Simulation summary

r2SCAN with HSE06 band edges run on Ag2VO2(AsO4) (space group P-1, triclinic), interstitial O, at the allowed chemical potentials that minimize its formation energy finished: charge-state 0 formation energy (EF at the VB maximum) = 2.38 eV
r2SCAN with HSE06 band edges run on Ba2Zr7O16 (space group R-3), interstitial Zr, in the growth that favours it most (remark: further charges may be stable) finished: charge-state +1 formation energy (EF at the VB maximum) = 0.20 eV
r2SCAN with HSE06 band edges run on sinoite (Si2ON2), Cl substituting for O, at the allowed chemical potentials that minimize its formation energy (remark: further charges may be stable) finished: charge-state +1 formation energy (EF at the VB maximum) = -1.20 eV
r2SCAN+rVV10 with HSE06 band edges run on Ag2Al2Te3Se (space group C2), Mn on Al's site, in the growth that favours it most (remark: further charges may be stable) finished: charge-state 0 formation energy (EF at the VB maximum) = 1.03 eV, charge-state -1 formation energy (EF at the VB maximum) = 1.27 eV
r2SCAN with HSE06 band edges run on tetragonal PbTiO3 (space group P4mm, tetragonal), interstitial Fe atom, at the allowed chemical potentials that minimize its formation energy (remark: further charges may be stable) finished: charge-state +1 formation energy (EF at the VB maximum) = 0.35 eV
r2SCAN with HSE06 band edges run on InAlN2 (space group Pmc21), Mn on In's site, in equilibrium with the phases into which the crystal would decompose finished: charge-state +2 formation energy (EF at the VB maximum) = -0.83 eV, charge-state +1 formation energy (EF at the VB maximum) = -0.17 eV, charge-state 0 formation energy (EF at the VB maximum) = 1.07 eV
r2SCAN with HSE06 band edges run on barium strontium gold oxide (BaSr4Au2O8) (space group I4/mmm, tetragonal), La substituting for Ba, at the allowed chemical potentials that minimize its formation energy (remark: further charges may be stable) finished: charge-state +1 formation energy (EF at the VB maximum) = -0.79 eV, charge-state -1 formation energy (EF at the VB maximum) = 4.58 eV
r2SCAN with HSE06 band edges run on Ba3Sc4O9 (space group R-3m), Mg on Sc's site, site 6c at 0 0 0.28, in the growth that favours it most finished: charge-state 0 formation energy (EF at the VB maximum) = 1.28 eV, charge-state -1 formation energy (EF at the VB maximum) = 2.08 eV